Simulation summary

compound & symmetry & system & method & result \\
\hline
InGaSSe & P3m1, no. 156 & +1.5% isotropic strain within the (0001) plane & PET-OMat-S+D3(BJ) (machine-learned potential) & E(ε) − E(0) 3.369 meV per atom; average in-plane stress (tensile positive) 1.381 GPa \\
LaNbO4 & I41/a & +1.5% biaxial strain in the (001) plane & PET-MAD-S 1.6+D3(BJ) (machine-learned potential) & E(ε) − E(0) 4.496 meV per atom; average in-plane stress (tensile positive) 3.401 GPa \\
silver copper selenide & Cmcm, no. 63 & applied [001]–[100] shear of +5.4% & r2SCAN & E(ε) − E(0) 1.877 meV per atom; shear stress τ 0.560 GPa \\
cubic barium metatitanate & - & applied [110]–[001] shear of +1.8% & rigid-ion Morse (force field) & E(ε) − E(0) 1.692 meV per atom; shear stress τ 2.349 GPa \\